Simulation summary

Ge5Si3 (space group Cm)
functional: PET-OMat-S (machine-learned potential)
lowest q = 0 optical phonon frequency ν_opt (minus sign if imaginary): 69.06 cm^-1

FeMnSi8 (space group Cmmm)
functional: SevenNet-0 (machine-learned potential)
lowest q = 0 optical phonon frequency ν_opt (minus sign if imaginary): -50.10 cm^-1

BCaCo3 (space group Pm-3m)
functional: r2SCAN
lowest q = 0 optical phonon frequency ν_opt (minus sign if imaginary): -77.72 cm^-1

BNb2P (space group P63/mmc)
functional: PET-OMAD-S (machine-learned potential)
lowest q = 0 optical phonon frequency ν_opt (minus sign if imaginary): 126.5 cm^-1

K2Te5 (space group C2/m)
functional: PET-OMAD-S (machine-learned potential)
lowest q = 0 optical phonon frequency ν_opt (minus sign if imaginary): 51.96 cm^-1

BaCdOSe (space group P63mc), +1.5% biaxial strain in the (0001) plane
functional: LDA
lowest q = 0 optical phonon frequency ν_opt (minus sign if imaginary): 44.78 cm^-1
average high-frequency dielectric constant: 5.841
direction-averaged n(0): 2.417
optical anisotropy Δn (n_e − n_o): -0.301

Cl3PZn3 (space group Pm)
functional: HSE06
lowest q = 0 optical phonon frequency ν_opt (minus sign if imaginary): 54.56 cm^-1

Ta2TiW (space group Fm-3m), using the Ta2WCu cell parameters
functional: PBEsol
lowest q = 0 optical phonon frequency ν_opt (minus sign if imaginary): 139.5 cm^-1

LiZrRuBi (space group F-43m)
functional: PBEsol
lowest q = 0 optical phonon frequency ν_opt (minus sign if imaginary): 152.8 cm^-1
isotropic average of the lattice thermal conductivity tensor at 300 K: 9.882 W/m·K
orientation-averaged phonon thermal conductivity at 300 K for isotopically pure material: 10.26 W/m·K
optical anisotropy Δn (n_e − n_o): 0.000

GeLa4S2Si (space group I-4m2)
functional: HSE06
lowest q = 0 optical phonon frequency ν_opt (minus sign if imaginary): 84.86 cm^-1

β-tungsten monoboride (space group Cmcm), uniaxially strained by +1.2% along [010]
functional: HSE06
lowest q = 0 optical phonon frequency ν_opt (minus sign if imaginary): 150.5 cm^-1

HfLa2O6Sr (space group R3)
functional: MACE-MPA-0 (machine-learned potential)
lowest q = 0 optical phonon frequency ν_opt (minus sign if imaginary): 97.19 cm^-1

Al3Ga2Sb5 (space group Cm)
functional: PBEsol
lowest q = 0 optical phonon frequency ν_opt (minus sign if imaginary): 50.33 cm^-1

TlCl2Br (space group Cm)
functional: rVV10
lowest q = 0 optical phonon frequency ν_opt (minus sign if imaginary): 33.66 cm^-1

CGeSi6 (space group P3m1)
functional: PBEsol
lowest q = 0 optical phonon frequency ν_opt (minus sign if imaginary): 67.82 cm^-1

HfZrSnN (space group P-6m2)
functional: MACE-MPA-0 (machine-learned potential)
lowest q = 0 optical phonon frequency ν_opt (minus sign if imaginary): 55.51 cm^-1